DFT results

Task: estimate the r²SCAN shifted to the HSE06 gap result for orthorhombic Sr$_2$TeO$_5$ (No. 63).
Answer: refractive index along the a axis at 589 nm 1.79, n (E ∥ b, λ = 589 nm) 1.78 and refractive index at 589 nm for light polarized along c 1.78

Q: What does r²SCAN shifted to the HSE06 gap give for NaPbO(AsO4) (C2/c)?
A: The refractive index at 589 nm nearly parallel to a* is 1.92, the n (E ∥ b, λ = 589 nm) is 1.96 and the principal refractive index at 589 nm (axis inclined 4° to c) is 2.04.